First-principles data

[LDA] InAlSn2 (P4/mmm): density of states within about 0.2 eV of the Fermi level = 0.445 states/eV per atom, mean Fermi velocity = 11.49 10⁵ m/s
[GGA-PBEsol] Zr2PdZn (P4/mmm): lowest optical phonon at the zone centre (negative if imaginary) = 86.78 cm⁻¹
[r²SCAN] Ta2Mo2GeSi (P4mm): density of states within about 0.2 eV of the Fermi level = 0.668 states/eV per atom, Drude plasma energy (mean over directions) = 4.482 eV, Drude plasma energy (in the basal plane) = 5.136 eV, Drude plasma energy (along c) = 2.744 eV, resistivity times mean free path, ρλ (mean over directions) = 11.43 10⁻¹⁶ Ω m², resistivity times mean free path, ρλ (in the basal plane) = 9.108 10⁻¹⁶ Ω m²
[LDA] Fe3CoPt2 (P4/mmm): magnetic moment = 1.7 μB/atom
[r²SCAN] Ba2MgS2Br2 (I4/mmm): lowest optical phonon at the zone centre (negative if imaginary) = 53.37 cm⁻¹, mean lattice thermal conductivity at 300 K = 1.244 W/(m K), lattice thermal conductivity across the c axis at 300 K = 1.532 W/(m K), lattice thermal conductivity along the c axis at 300 K = 0.669 W/(m K), mean lattice thermal conductivity at 300 K with a single isotope of each element = 1.257 W/(m K)
[GGA-PBEsol] MgCdS2 (P3m1): formation energy = -1.0 eV/atom
[PET-OMAD-S (machine-learned potential)] B19 MoRh (Pmma), [010] axis strained uniaxially by +1.2%: volume = 14 Å³/atom
[MACE-MPA-0 (machine-learned potential)] InSn3 (I4/mmm): shear modulus (Hill average) = 6.52 GPa, Young's modulus (Hill average) = 18.64 GPa, elastic constant C11 = 45.95 GPa, elastic constant C12 = 41.59 GPa, elastic constant C13 = 42.02 GPa, elastic constant C33 = 46.86 GPa
[r²SCAN] HfZr2CN2 (I4mm): resistivity times mean free path, ρλ (along c) = 20.12 10⁻¹⁶ Ω m²
[PET-MAD-S 1.6 (machine-learned potential)] LaAuN (P4/nmm) (remark: without LO-TO splitting): highest zone-center phonon = 415 cm-1
[GGA-PBEsol] HgZn3S4 (P-43m): volume = 21 Å³/atom
[rVV10] Si2STeSe2 (Cm) (remark: without LO-TO splitting): highest zone-center phonon = 507 cm-1